Calculated properties

We ran r2SCAN meta-GGA on a neutral Al vacancy (next to 10 Al and 2 Ni) in NiAl8 (space group I4/mmm) (27-atom cell) and found that its mean outward shift of the defect site's first shell of neighbours is -0.041 Å and its largest shift of a host atom is 0.363 Å.

When the neutral sulfur vacancy (next to 2 Mo and 1 Ta) in a sheet of TaMo₂S₆ (27-atom cell) is calculated with r2SCAN meta-GGA, the density of states within about 0.4 eV of the Fermi level is 0.241 states/eV per atom.

When CuGePS (space group R3m) is calculated with N12, the density of states within about 0.4 eV of the Fermi level is 0.097 states/eV per atom.

When tetragonal AgTaO₃ (space group P4/mbm, tetragonal) is calculated with HSE06 hybrid DFT, the formation energy is -2.12 eV per atom.

We ran GGA-PBEsol on orthorhombic CsLi₂Sb (space group Pmmn, orthorhombic) and found that its shear modulus (Hill average) is 10.37 GPa, its Young's modulus (Hill average) is 25.80 GPa, its Poisson's ratio (Hill average) is 0.244, its longitudinal speed of sound in a polycrystal is 2.906 km/s and its transverse speed of sound in a polycrystal is 1.690 km/s.

When the (010) surface of InGa4AsSb4 (space group Cm) (4.3 Å film) is calculated with HSE06 hybrid DFT, the mean distance to the nearest neighbour is 2.557 Å, the distance between the film's outermost nuclei is 3.088 Å and the shortest distance between two atoms is 2.407 Å.

We ran rev-vdW-DF2 on trigonal Ta₂CSeTe (space group P3m1, trigonal) and found that its formation energy is -0.68 eV per atom.

When orthorhombic BaZn₂Si₂O₇ (space group Cmcm, orthorhombic) is calculated with M06-SX, the calculated widest gap near the Fermi level is 5.572 eV and the calculated gap between filled and empty levels is 5.572 eV.